Computed values

At the DFT (LDA) level, dibarium germanate (Ba$_2$GeO$_4$) [No. 40] (remark: doubtful: it includes the strain energy of another functional's geometry) shows an energy of formation of -2.78 eV/atom.
At the DFT (LDA) level, Sc$_4$PtCo$_2$Ga [No. 166] (remark: doubtful: it includes the strain energy of another functional's geometry) shows an energy of formation of -0.63 eV/atom.
According to rVV10, CClN [No. 129] has an energy of formation of 0.22 eV/atom.
At the DFT-r2SCAN level, La2Pd4Sn3Si [P-4m2] shows an energy of formation of -0.84 eV/atom.
According to optPBE-vdW, ScNi$_4$As$_2$ [No. 136] has an energy of formation of -0.55 eV/atom.
At the DFT (LDA) level, Ti$_6$Al$_2$O [No. 225] (remark: doubtful: it includes the strain energy of another functional's geometry) shows an energy of formation of -0.94 eV/atom.
At the r2SCAN+rVV10 level, SiSSe [No. 46] shows an energy of formation of -0.64 eV/atom.
According to WC, LiZrRhSi [No. 216] has an energy of formation of -0.82 eV/atom.
According to DFT-HSE06, Sb$_3$Se$_4$ [No. 176] has an energy of formation of -0.04 eV/atom.
According to MACE-MPA-0 (machine-learned potential), carbon diselenide (CSe$_2$) [No. 167] (remark: doubtful: it includes the strain energy of another functional's geometry) has an energy of formation of 0.63 eV/atom.
According to DFT-HSE06, Nb$_2$SnS$_6$ [No. 12] (remark: doubtful: it includes the strain energy of another functional's geometry) has an energy of formation of -0.85 eV/atom.
At the DFT-PBEsol level, Ti3Co4 [I4/mmm] shows an energy of formation of -0.18 eV/atom.